Simulation summary

hydroxylated bixbyite In2O3(111) with 3.4 bridging OH/nm², reaction OH* + EtOH → OEt* + H2O (surface group's replacement), lateral cell area of 1.78 nm²; r2SCAN+rVV10; zero-point energy correction to the activation energy from the adsorbed state -0.01 eV; zero-point energy correction to the transition-state energy relative to the separated reactants 0.02 eV; zero-point vibrational contribution to ΔE_ads in the pre-reaction state 0.04 eV; zero-point energy correction to the reaction energy from the separated reactants to the separated products -0.09 eV
α-AlF3 (01-12) surface with one additional AlF3 unit on it, ligand transfer F* + TiCl4 → Cl* + TiFCl3, which hands Cl to the added Al atom (originally bonded to 5 F; already with 1 Cl in place of as many F), A = 1.92 nm² per surface cell; r2SCAN+rVV10; zero-point correction to the activation barrier from the adsorbed state -0.05 eV; zero-point energy correction to the transition-state energy, relative to the separated reactants -0.02 eV; change in zero-point energy on adsorption, before reaction 0.04 eV; zero-point energy correction to the reaction energy, from separated reactants to separated products -0.01 eV
clean InP(110) surface, etch step CCl4(g) → CCl3 (near the surface, with no covalent bond to it) + Cl (on 1 In) (CCl4 breaking its C-Cl bond), A = 1.47 nm² per surface cell; r2SCAN+rVV10; zero-point correction to the activation barrier from the adsorbed state -0.03 eV; zero-point energy correction to the transition-state energy, relative to the separated reactants -0.01 eV; change in zero-point energy on adsorption, before reaction 0.01 eV; reaction ZPE change, ΔZPE_rxn (product minus separated reactants) -0.02 eV
F-covered Si(110) with one adatom bound to each topmost Si, etch step F2(g) → F (on a further Si) + F (on the site's neighbour Si), with the surface's Si-Si parted (the first reaction of F2 near the Si-Si chain bond of (*Si)(*SiF)2SiF), 1.25 nm² slab model; r2SCAN+rVV10; ZPE correction to the activation energy from the adsorbed state -0.03 eV; ZPE correction to the transition-state energy relative to the separated reactants -0.01 eV; vibrational zero-point correction to ΔE_ads of the unreacted molecule 0.02 eV; ΔE_ZPE for forming the product from the separated reactants 0.09 eV